Computed values

Ni4Pt4Mn3 in Immm / DFT-r2SCAN (remark: not the ground state) / D(E) averaged from about 0.4 eV below to about 0.4 eV above EF 0.841 states/eV per atom / spin polarisation near the Fermi level -19.77 % / maximum atom-resolved spin moment 3.799 Bohr magnetons